Computed values

formula	space group	case	functional	result
SnGe₃Si₆	Imm2, orthorhombic	(100) plane strained biaxially by -1.5%	r2SCAN meta-GGA	E_strained − E_unstrained 6.002 meV per atom; average in-plane stress (tensile positive) -2.944 GPa
TlVF₆	R3̄m, rhombohedral	-	rVV10	mean atomic volume 15.3 Å³/atom